MgNiO2 [P4/mmm], temperature: 300, grain: 20; r²SCAN+U (remark: without scattering by spins); maximum directional κL at 300 K from the r2SCAN+U phonon Boltzmann transport equation: 46.74 W/m·K; κl,avg (300 K, isotopically pure, BTE, r²SCAN+U): 47.97 W/m·K; r2SCAN+U phonon thermal conductivity in the a direction at 300 K from Boltzmann transport theory: 46.74 W/m·K; lattice thermal conductivity along the b axis at 300 K (BTE, r2SCAN+U): 46.74 W/m·K; lattice thermal conductivity along the c axis at 300 K (BTE, r2SCAN+U): 42.57 W/m·K
NaCuO2 [No. 58], temperature: 300; r²SCAN+U; maximum directional κL at 300 K from the r2SCAN+U phonon Boltzmann transport equation: 35.90 W/m·K; κl,avg (300 K, isotopically pure, BTE, r²SCAN+U): 15.58 W/m·K; r2SCAN+U BTE 4ph share of heat-carrying phonon scattering at T = 300 K: 12.8 %; phonon mean free path at 50% cumulative lattice thermal conductivity at 300 K (BTE, r2SCAN+U): 18.7 nm; r2SCAN+U phonon thermal conductivity in the a direction at 300 K from Boltzmann transport theory: 4.83 W/m·K; lattice thermal conductivity along the b axis at 300 K (BTE, r2SCAN+U): 5.67 W/m·K
KNiO2 [P-1], temperature: 300; r²SCAN+U (remark: without scattering by spins); maximum directional κL at 300 K from the r2SCAN+U phonon Boltzmann transport equation: 9.65 W/m·K; κl,avg (300 K, isotopically pure, BTE, r²SCAN+U): 4.81 W/m·K; r2SCAN+U phonon thermal conductivity in the a direction at 300 K from Boltzmann transport theory: 2.78 W/m·K; lattice thermal conductivity along the b axis at 300 K (BTE, r2SCAN+U): 1.98 W/m·K; lattice thermal conductivity along the c axis at 300 K (BTE, r2SCAN+U): 9.65 W/m·K
layered perovskite La2Ti2O7 [No. 4], temperature: 300; r²SCAN+U; maximum directional κL at 300 K from the r2SCAN+U phonon Boltzmann transport equation: 2.40 W/m·K; κl,avg (300 K, isotopically pure, BTE, r²SCAN+U): 1.95 W/m·K; r2SCAN+U BTE 4ph share of heat-carrying phonon scattering at T = 300 K: 8.2 %; phonon mean free path at 50% cumulative lattice thermal conductivity at 300 K (BTE, r2SCAN+U): 11.0 nm; r2SCAN+U phonon thermal conductivity in the a direction at 300 K from Boltzmann transport theory: 2.40 W/m·K; lattice thermal conductivity along the b axis at 300 K (BTE, r2SCAN+U): 2.22 W/m·K
RbCuO2 [No. 63], temperature: 300; r²SCAN+U; maximum directional κL at 300 K from the r2SCAN+U phonon Boltzmann transport equation: 12.64 W/m·K; κl,avg (300 K, isotopically pure, BTE, r²SCAN+U): 5.61 W/m·K; r2SCAN+U BTE 4ph share of heat-carrying phonon scattering at T = 300 K: 17.0 %; phonon mean free path at 50% cumulative lattice thermal conductivity at 300 K (BTE, r2SCAN+U): 9.2 nm; r2SCAN+U phonon thermal conductivity in the a direction at 300 K from Boltzmann transport theory: 1.56 W/m·K; lattice thermal conductivity along the b axis at 300 K (BTE, r2SCAN+U): 2.35 W/m·K